Simulation summary

ordered Sn0.5Ge0.5SSe (space group Cm), biaxially strained by +2% in the (100) plane, cell otherwise fixed
functional: HSE06+D3
remark: doubtful
mean electron mass: 0.36 m_e